Computed values

compound, space group, system, theory, remark, result
wurtzite AlN, -, "V(Al)–Sc(Al), charge 0, spin 3/2, about Cs symmetry, nucleus: Al with 4 N at 1.87 to 1.89 Å, 1.87 Å from the atom with the most spin, mean of 2 alike, the higher in isotropic coupling's size of 2 such", PBEsol on HSE06 geometries, the isotropic part lacks core polarization, isotropic ²⁷Al HFCC -7.72 MHz; axial part b of the aluminum-27 hyperfine interaction (A∥ = A_iso + 2b) 0.34 MHz
zinc-blende BN, -, Kᵢ center, r2SCAN, -, potassium Bader net charge at a total defect charge of +1 0.35 e
diamond (C), -, "V(C)–Be(C), charge +1, spin 1/2, about Cs symmetry, nucleus: C with 3 C at 1.51 to 1.53 Å and 1 Be at 1.95 Å, 2.67 Å from the atom with the most spin, mean of 2 alike", r2SCAN on HSE06 geometries, may not be the lowest state of this charge, spin-up minus spin-down electron count in the atom's Voronoi cell 0.043 electrons
"EtOH adsorbed on GaN(10-10), with one NH2 on each top Ga and one H on each top N", -, "intact molecule, surface coverage 1.01 nm^-2", RPBE-D3//r2SCAN+rVV10, not checked against measurements, adsorption energy (negative if bound) -0.63 eV
"near-interface Ga vacancy, Al₂SiO₅ on (0001) GaN", -, "6.1 Å into the GaN from interface 1 (Ga-face (0001) GaN against Al₂SiO₅), site bonded to 4 N", HSE06, one site in one model; the defect moves or rebonds away from this site; a broken-symmetry spin state; this method missed its lab check, U_eff (q = +1) -0.91 eV
corundum (Al₂O₃), -, "V(Al)–Ca(Al), charge -3, spin 1/2, about C1 symmetry, nucleus: O with 4 Al at 1.87 to 2.05 Å, 2.74 Å from the atom with the most spin", HSE06, -, ¹⁷O hyperfine coupling (A_xx + A_yy + A_zz)/3 -6.19 MHz; A_dip(¹⁷O) (A∥ = A_iso + 2A_dip) -5.54 MHz; nuclear quadrupole coupling constant of ¹⁷O 1.71 MHz; quadrupolar asymmetry parameter η_Q 0.36; spin-up minus spin-down electron count in the atom's Voronoi cell 0.029 electrons; PAW-sphere s spin population of the atom 0.001 electrons
β-Si3N4, P63/m, "Ag on Si's site, charge +1, spin 2, about Cs symmetry, nucleus: N with 2 Si at 1.71 Å and 1 Ag at 2.05 Å, 3.08 Å from the atom with the most spin", DD-PBE0 on HSE06 geometries, the ground state is unsure, ¹⁴N isotropic hyperfine coupling constant 6.65 MHz; axial part b of the ¹⁴N hyperfine interaction (A∥ = a_iso + 2b) 6.15 MHz; ¹⁴N NQCC 3.44 MHz; spin-up minus spin-down electron count in the atom's Voronoi cell 0.547 electrons
a-GaZnO (Ga:Zn = 1:1), -, "O atom (bonded to 1 Ga and 3 Zn; 2.86 Å from the defect) at an O vacancy holding one H (charge +1; as H on metal; the missing O was bonded to 1 Ga and 2 Zn; nearest metals Zn at 2.0 Å, Ga at 2.1 Å, Zn at 2.3 Å, Ga at 2.9 Å and Ga at 3.2 Å)", LAK on r2SCAN geometries, such values missed their lab check; a learned potential made the glass, C_Q(¹⁷O) 3.50 MHz